{"formula": "LaO", "sg": "I-43m", "xc": "r²SCAN+rVV10", "NN La–O separation [angstrom]": 2.34}
{"formula": "CaIn2PaTe4", "sg": "P2/m", "xc": "r²SCAN+rVV10", "NN Pa–Te separation [angstrom]": 3.06, "NN Ca–Te separation [angstrom]": 3.18, "NN In–Te separation [angstrom]": 3.33}
{"formula": "CrNi5", "sg": "Amm2", "xc": "r²SCAN", "closest Ni–Ni contact distance [angstrom]": 2.45, "closest Cr–Cr contact distance [angstrom]": 2.47}
{"formula": "Ba8PdP2", "sg": "C2/m", "xc": "r²SCAN", "NN Ba–P separation [angstrom]": 3.13, "NN Ba–Pd separation [angstrom]": 3.20}